r²SCAN predicts that Na2GaAlO4 (I-4) has a calculated band gap E$_g$ of 4.2 eV.
r²SCAN gives orthorhombic Cd$_4$SeTe$_3$ (Pmm2) a ρ$_{calc}$ of 5.639 g/cm³, a mean nearest-neighbour (NN) spacing of 2.752 Å, a lattice constant a of 4.567 Å, a unit-cell edge length b of 9.139 Å, a c of 6.431 Å and a Cd-site bond length averaged over the 4 nearest neighbours of 2.795 Å.
GGA-PBEsol gives InFeB2O6 (R-3) (+1% uniaxial strain along [11-20]) (remark: not the ground state) a magnetization M of 0.5 μB/atom.
r²SCAN predicts that tetragonal GaHfIn$_2$ (I$\bar{4}$m2) (remark: without LO-TO splitting) has a top zone-centre optical mode of 176 1/cm.
rVV10+SOC predicts that orthorhombic C$_5$Si$_3$Zr$_2$ (Imm2) (remark: doubtful: it includes the strain energy of another functional's geometry) has a formation energy per atom of -0.1 eV atom⁻¹.
GW (G₀W₀@r2SCAN) predicts that monoclinic CsI$_2$ (C2/m) has a calculated E$_g$ (direct) of 3.300 eV.
HSE gives cubic AgAuScY (F$\bar{4}$3m) a calculated band gap E$_g$ of 0.0 eV.
rVV10 predicts that cubic GaMgNiRu (F$\bar{4}$3m) has a formation energy per atom of -0.2 eV atom⁻¹.